{"formula": "hexagonal Cd(0001) deposited on cubic C(111)", "xc": "r²SCAN+rVV10", "shortest interatomic distance across the interface [angstrom]": 2.36, "interfacial dipole shift [eV]": -1.11}
{"formula": "rock-salt MgO(100)/tetragonal SrTiN2(001) heterojunction", "xc": "r²SCAN+rVV10 with HSE06 band edges", "VBO (MgO − SrTiN2) [eV]": -2.42, "CBO (MgO − SrTiN2) [eV]": 2.36}
{"formula": "rock-salt HoAs(100) deposited on orthorhombic BaTiO3(100)", "xc": "r²SCAN+rVV10", "remark": "this method failed a lab check: work of separation", "ideal work of separation [J m-2]": 1.88}
{"formula": "Sn2GaNb5", "sg": "I4/mcm, no. 140", "xc": "r²SCAN", "modulus of rigidity (G) [GPa]": 85, "modulus of elasticity [GPa]": 218}
{"formula": "rhombohedral RbTmO2(0001)/cubic KTaO3(100) heterojunction", "xc": "r²SCAN+rVV10 with HSE06 band edges", "remark": "4f levels left out", "VBO (RbTmO2 − KTaO3) [eV]": 2.91, "CBO (RbTmO2 − KTaO3) [eV]": 4.60}
{"formula": "CuZr6O", "sg": "P-1, no. 2", "xc": "r²SCAN", "modulus of rigidity (G) [GPa]": 54, "modulus of elasticity [GPa]": 140}
{"formula": "rhombohedral Ga2O3(0001)/cubic GeTe(111) heterojunction", "xc": "r²SCAN+rVV10 with HSE06 band edges", "VBO (Ga2O3 − GeTe) [eV]": -4.02, "CBO (Ga2O3 − GeTe) [eV]": 0.333}
{"formula": "orthorhombic Pd3B(010) deposited on trigonal GaPO4(10-10)", "xc": "r²SCAN+rVV10", "remark": "this method failed a lab check: work of separation", "ideal work of separation [J m-2]": 0.991}
{"formula": "trigonal La2O3(0001)/hexagonal Sr3GaN3(0001) heterojunction", "xc": "r²SCAN+rVV10 with HSE06 band edges", "VBO (La2O3 − Sr3GaN3) [eV]": -1.79, "CBO (La2O3 − Sr3GaN3) [eV]": 2.06}
{"formula": "ordered TiGe0.25Si1.75", "sg": "I212121, no. 24", "case": "(1 1 2) surface plane", "xc": "r²SCAN", "specific surface energy [J m-2]": 1.76}
{"formula": "hexagonal MgB2(10-11) deposited on orthorhombic VB(010), fit 2", "xc": "r²SCAN+rVV10", "ideal work of separation [J m-2]": 4.73, "shortest interatomic distance across the interface [angstrom]": 1.81, "Φ(MgB2) − Φ(VB) [eV]": -0.355}
{"formula": "vertical GeBi2Te4/PtS2 heterostructure of monolayers", "xc": "r²SCAN+rVV10 with HSE06 band edges", "remark": "this method failed a lab check: barrier for holes", "VBO (PtS2 − GeBi2Te4) [eV]": -1.40}
{"formula": "IrSb", "sg": "P63/mmc, no. 194", "xc": "optB86b-vdW", "atomic volume [A^3/atom]": 19.7}
{"formula": "211 MAX phase AlNb2C", "xc": "r²SCAN", "modulus of rigidity (G) [GPa]": 120, "modulus of elasticity [GPa]": 296, "measured": "shear modulus 117 GPa, Young's modulus 286 GPa"}
{"formula": "Fm-3m BaO(100) on Pa-3 PtP2(100)", "xc": "r²SCAN+rVV10", "ideal work of separation [J m-2]": 1.08, "shortest interatomic distance across the interface [angstrom]": 1.65, "interfacial dipole shift [eV]": -4.17}
{"formula": "cubic CdF2(110) deposited on tetragonal BaSrTi2O6(100) [perovskite (110)]", "xc": "r²SCAN+rVV10", "ideal work of separation [J m-2]": 1.54, "shortest interatomic distance across the interface [angstrom]": 2.09, "interfacial dipole shift [eV]": -1.11}
{"formula": "hexagonal NaO(10-10) with a cubic Nb3Sn(110) overlayer", "xc": "r²SCAN+rVV10 with HSE06 band edges", "remark": "this method failed a lab check: a barrier's change between two metals on one substrate", "electron injection barrier [eV]": 0.635, "hole injection barrier [eV]": 3.34}
{"formula": "tetragonal FePt(001) deposited on cubic InAs(100)", "xc": "r²SCAN+rVV10", "shortest interatomic distance across the interface [angstrom]": 2.43, "interfacial dipole shift [eV]": -0.993}
{"formula": "α-Ti2Se(100) deposited on orthorhombic Cu2SnTe3(010)", "xc": "r²SCAN+rVV10", "ideal work of separation [J m-2]": 2.06, "shortest interatomic distance across the interface [angstrom]": 2.45, "Φ(Ti2Se) − Φ(Cu2SnTe3) [eV]": -0.797}
{"formula": "fcc Cu(110) deposited on monoclinic ZrS3(001)", "xc": "r²SCAN+rVV10", "remark": "this method failed a lab check: work of separation", "ideal work of separation [J m-2]": 1.57}
{"formula": "hexagonal WS2(0001) deposited on hexagonal CuAlO2(10-10)", "xc": "r²SCAN+rVV10", "ideal work of separation [J m-2]": 0.391, "shortest interatomic distance across the interface [angstrom]": 2.98, "interfacial dipole shift [eV]": 0.0869}
{"formula": "film of Ni on a-HfSiO4", "xc": "r²SCAN", "remark": "a learned potential made the glass; this method failed a lab check: effective work function on HfO₂", "effective gate work function φm,eff [eV]": 4.46}
{"formula": "BAs(110)–Na interface", "xc": "r²SCAN", "interfacial energy [J m-2]": -0.144}
{"formula": "Cd8Ni4Na", "sg": "I4/mmm, no. 139", "case": "(1 1 1) surface plane, no spin", "xc": "r²SCAN", "specific surface energy [J m-2]": 0.92}